Calculated properties

According to DFT-r2SCAN, a (10-10) thin film of SrLa2Cu6 (approximately 13 Å in thickness, {11-20}-oriented in the parent hexagonal frame, lithium in place of the outermost copper) has a density of states within about 0.2 eV of the Fermi energy of 0.693 states/eV per atom, a spin polarization near E_F of 5.25 % and a highest spin moment of any atom of 0.189 μB.